Calculated properties

AgZrSc4 in P4/mmm, #123 | r2SCAN | nearest-neighbour Sc–Ag distance: 2.95 angstrom | nearest-neighbour Sc–Zr distance: 3.20 angstrom
Ga2Ni4Sc in Fmmm, #69 | r2SCAN | nearest-neighbour Ni–Ga distance: 2.33 angstrom | minimum Ni–Ni interatomic distance: 2.44 angstrom | nearest-neighbour Sc–Ni distance: 2.49 angstrom
AlAgCuY in F-43m, #216 | r2SCAN | nearest-neighbour Cu–Al distance: 2.87 angstrom | nearest-neighbour Y–Ag distance: 2.87 angstrom | nearest-neighbour Y–Cu distance: 2.87 angstrom
Cu3AgLi4F12 in Im-3, #204 | r2SCAN | nearest-neighbour Cu–F distance: 1.85 angstrom | nearest-neighbour Li–F distance: 1.99 angstrom | nearest-neighbour Ag–F distance: 2.66 angstrom